DFT results

compound	symmetry	theory	remark	net magnetic moment [μB/atom]
Ru4ZnSi3	P4/mmm, No. 123	DFT-r2SCAN	-	0.00
GaAlO3	Pna21	DFT-r2SCAN	-	0.00
kesterite Cu2BeSnS4	-	DFT-HSE06	-	0.00
Ba2Be2ThO6	C2/m, No. 12	DFT-r2SCAN	-	0.00
Sc3V7C8	I4/m, No. 87	DFT-PBEsol	-	0.00
Sc4Ta2C5	C2/m, No. 12	DFT-r2SCAN	the magnetic order is undecided	0.07
MgHfAs2	P3m1, No. 156	DFT-r2SCAN	-	0.00
HgHSF	P21/m, No. 11	HSE06+D3	-	0.00
CsTbMgTe3	Cmcm, No. 63	r2SCAN+rVV10	4f moments left out	0.00
I-Cu2WS4	I-42m	DFT-r2SCAN	-	0.00
Hf6Pb3C4	P-6m2	DFT-r2SCAN	-	0.00
BaNb2O6	Pmma, No. 51	DFT-HSE06	-	0.00
Ag3In2(PO4)3	R-3c, No. 167	DFT-HSE06	-	0.00
WPtAg	I4mm	DFT-r2SCAN	-	0.00
Tm5GaTe4	C2/m, No. 12	DFT-r2SCAN	4f moments left out	0.00
CsPrTeBr2	Cmcm, No. 63	r2SCAN+rVV10	4f moments left out	0.00
Ta3Ir4Ga	C2/m, No. 12	DFT-r2SCAN	-	0.00
MnFe2NiAl4	R-3m	DFT-r2SCAN	-	0.00
ZnMn3Sc8O16	P-4m2	DFT-HSE06	-	0.00
Pt2Si3	P63/mmc, No. 194	DFT-r2SCAN	-	0.00
GaVI2Br	Pnma	r2SCAN+rVV10	-	0.00
Sr2AlCrO5	Ima2, No. 46	DFT-r2SCAN	-	0.00
Hf2GaC	P63/mmc, No. 194	DFT-PBEsol	-	0.00
CaGaSiN3	Cc, No. 9	DFT-r2SCAN	-	0.00
Ag3Hg2Zn2	I4/mmm, No. 139	DFT-r2SCAN	-	0.00
Ti3Ga2Al	P4/mmm, No. 123	DFT-r2SCAN	-	0.00
Ag8WSb7Te16	R-3m, No. 166	DFT-r2SCAN	the magnetic order is undecided	0.09
LiFePt2	P4/mmm, No. 123	DFT-r2SCAN	-	1.02
PN2H	P212121, No. 19	DFT-r2SCAN	-	0.00
LaTmP2S2	Pnma	r2SCAN+rVV10	4f moments left out	0.00
Rb3TaTe4	I-43m, No. 217	r2SCAN+rVV10	-	0.00
LiSi3As3	P63/m	r2SCAN+rVV10	-	0.00